| Crystal | System | Functional | Remark | Change in transition-state energy from the clean surface, with both energies relative to the gas [eV] |
|---|---|---|---|---|
| the reaction IrF6* → IrF5* + F* on Ir(111) precovered with 15.5 Zn per nm² | 1.03 nm² cell | r2SCAN+rVV10//rev-vdW-DF2 | the same calculation in rev-vdW-DF2 missed its lab check on clean surfaces' barriers; it binds differently on the clean surface | -1.45 |
| the reaction NH3* → NH2* + H* on Ru(10-15) precovered with 2.4 Me-amd per nm² | 1.69 nm² cell, Me-amd: N,N'-dimethylacetamidinate | optB88-vdW//rev-vdW-DF2 | the same calculation in rev-vdW-DF2 missed its lab check on clean surfaces' barriers; the clean surface's cell may differ in width | 0.68 |
| bond cleavage in HCOOH* yielding COOH* and H* on the (111) facet of Rh after preadsorption of 1.9 C5H4Et per nm² | periodic surface cell of 1.57 square nanometres | rev-vdW-DF2 | this method missed its lab check on clean surfaces' barriers; the clean surface's cell may differ in width; the clean surface's value is doubtful | 0.09 |
| reaction Mo(C6H6)2* + O* → Mo(cyclo[CCHCHCHCHCH])(C6H6)* + OH* on Mo(110) precovered with 9.1 O per nm² | periodic surface cell of 1.75 square nanometres | r2SCAN+rVV10//rev-vdW-DF2 | the same calculation in rev-vdW-DF2 missed its lab check on clean surfaces' barriers; the barrier may be far too high, as the path may not begin at the reactant's lowest pose; the clean surface's cell may differ in width | 1.00 |